Computed values

At the r2SCAN + T-matrix and Boltzmann transport level, germanium at the silicon position in 3C-SiC (neutral, 1e20 defects/cm³) (remark: this method missed its lab check; may not be converged in the phonon mesh) shows a k_L (T = 200 K) of 394 W m⁻¹ K⁻¹, a k_L (T = 400 K) of 202 W m⁻¹ K⁻¹ and a k_L (T = 600 K) of 140 W m⁻¹ K⁻¹.